[r²SCANh] In2O3 (space group C2/m, No. 12): computed band gap = 2.36 eV [measured: In2O3 (cubic bixbyite, Ia-3): optical gap = 3.75 eV]
[HSE06 hybrid DFT] LiMgHgBi (space group F-43m, No. 216): lattice constant a = 7.152 Å, density = 8.002 g/cm³, mean distance to the nearest neighbour = 3.097 Å
[PBEsol+DMFT] YNi2Zn3 (space group P6/mmm, No. 191): largest lasting moment of a d shell in the paramagnet = 0.047 μB, largest instantaneous moment of a d shell = 0.945 μB, mass enhancement of the quasiparticles = 1.144
[HSE06+BSE] BFCl2 (space group Cmcm), at 1.5 GPa: binding energy of the lowest direct exciton = 3.089 eV, energy of the lowest bright exciton = 5.007 eV, refractive index at 589 nm with excitons = 1.695
[r2SCAN meta-GGA] Cd4Zn2STe5 (space group P3m1): volume = 31.4 Å³ per atom
[AM05] ZrGeO4 (space group Cmmm), +1.6% biaxial strain in the (010) plane, other dimensions held: computed band gap = 1.15 eV
[MACE-MPA-0 (machine-learned potential)] HfTiAl6 (space group P4/mmm, No. 123) (remark: without LO-TO splitting): top optical phonon = 324 cm⁻¹
[MACE-MPA-0 (machine-learned potential)] MgNi5 (space group Cmmm, No. 65) (remark: without LO-TO splitting): top optical phonon = 317 cm⁻¹
[MGGAC] Be2HgZnS4 (space group P3m1, No. 156): hole mass (harmonic mean over directions) = 0.672 m_e
[DFT (PBEsol)] ScIn2GaN4 (space group P3m1): volume = 14.1 Å³ per atom
[PET-OMat-S (machine-learned potential)] TaVC (space group Cm, No. 8): energy of formation = -0.50 eV per atom
[DFT (PBEsol)] V3CN2 (space group Amm2, No. 38), on the lattice of Ta3CN2: density of states within about 0.2 eV of the Fermi level = 0.347 states/eV per atom, Drude plasma energy (mean over directions) = 2.731 eV, resistivity times mean free path, ρλ (mean over directions) = 21.14 10⁻¹⁶ Ω m²